r2SCAN+rVV10 gives VHSe2 (R3m) an in-plane electron effective mass m*ab of 0.92 m_0 and an electron effective mass along c of 1.1 m_0.
r2SCAN+rVV10 predicts that Cs2CuSb (Cmcm) has a minimum copper–antimony bond distance d_min of 2.49 Å and a minimum cesium–copper bond distance d_min of 3.62 Å.
r2SCAN+rVV10 gives NpCu2Ba2Se5 (C2/m) a Ba-site Vzz of 5.44 ×10²¹ V/m², a barium electric field gradient (EFG) asymmetry parameter of 0.67, an unsigned quadrupole coupling constant (QCC) of Ba of 31.1 MHz, a highest NQR transition frequency for Ba of 16.6 MHz, a Cu-site Vzz of 1.67 ×10²¹ V/m² and a copper electric field gradient (EFG) asymmetry parameter of 0.26.
r2SCAN+rVV10 shifted to the HSE06 gap predicts that LiNaPo (Pnma) has a static index of refraction (electronic only) of 2.46, an ε∞ of 6.04, a real refractive index (589 nm) of 2.82, a long-wavelength Δn of 0.016, a birefringence at 589 nm of 0.014 and an absorption threshold for vertical transitions at α = 1 μm⁻¹ of 2.07 eV.
DFT-r2SCAN gives ZrCu2Tl2S4 (C2/m) a calculated E_gap of 0.4 eV.
DFT-r2SCAN gives InPd15Hf4 (P4/mmm) a lightness (L*) of 82, a colour parameter a* of -2, a b* (CIELAB color) of -3 and a chroma in the CIE L*a*b* colour space of 3.
r2SCAN+rVV10 predicts that ordered FrI0.25Br0.75 (Cmmm) has an avg. Bader vol. (Fr) of 46.8 Å³, an avg. Bader vol. (I) of 61.2 Å³ and an avg. Bader vol. (Br) of 49.4 Å³.
DFT-r2SCAN gives CuPd3La2Ge4 (P-4m2) a real relative permittivity (n² − k²) at 633 nm of -2.2 and an imaginary part of the relative permittivity at 633 nm of 12.